Compound & Space group & System & Method & Remark & Result \\
\hline
Zr$_2$FeIr & Fm-3m & Ir-193 Moessbauer spectrometry & DFT-r2SCAN & - & isomer shift at Ir nuclei with respect to a metallic Ir absorber 2.16 mm/s; quadrupole splitting ΔE$_Q$ of Ir 0.00 mm/s \\
TaPt$_6$Ag & P4/mmm & - & DFT-r2SCAN & - & imaginary dielectric function ε$_2$ (interband only) at 0.5 eV 30; imaginary dielectric function ε$_2$ (interband only) at 0.75 eV 40; imaginary dielectric function ε$_2$ (interband only) at 1 eV 39; imaginary dielectric function ε$_2$ (interband only) at 1.25 eV 39; imaginary dielectric function ε$_2$ (interband only) at 1.5 eV 36; imaginary dielectric function ε$_2$ (interband only) at 2 eV 40 \\
Ba$_8$Fe$_8$O$_{21}$ & P1 & - & r2SCAN+U & - & normalized volume derivative of the magnetic moment, (V/M)(dM/dV) 0.13; hydrostatic bulk modulus 100 GPa \\
HoFeSi & P4/nmm & - & DFT-r2SCAN & - & net magnetic moment excluding 4f moments 2.96 μB per formula unit; magnetisation excluding the 4f contribution 0.64 T; spin polarization P at E$_F$ (%, excl. 4f moments) 12 \\
Y8Ag2In & C2/m & - & DFT-r2SCAN & metallic, and in good metals electrons carry most of the heat & K/G 2.13; longitudinal sound velocity 3.95 km s⁻¹; v$_t$ 2.13 km s⁻¹; average elastic wave velocity v$_m$ 2.37 km s⁻¹; T$_D$ 230 K; minimal lattice thermal conductivity (k$_{min}$) 0.48 W/m·K \\
YRhPt & Imma & - & DFT-r2SCAN & - & volume 18.1 Å^3/atom \\
InGeF$_5$ & C2/m & - & r2SCAN+rVV10 & - & bulk modulus 35 GPa \\
SrLa$_{12}$Co$_6$ & Im-3 & - & DFT-r2SCAN & - & Bader partial charge averaged over Sr sites 0.69 e; Bader partial charge averaged over La sites 0.65 e; Bader partial charge averaged over Co sites -1.33 e \\